DFT results

Q: What does r2SCAN+rVV10//rev-vdW-DF2 give for MoOI2 adsorbed on Mo(110) precovered with 8.0 O per nm² (1.12 nm² cell) (remark: the same calculation in rev-vdW-DF2 missed its lab check on clean surfaces; the layer rearranges into a higher form than its reference, and a lower one may exist)?
A: The surface binding energy of the adsorbate, E$_b$ (negative if bound) is -4.77 eV.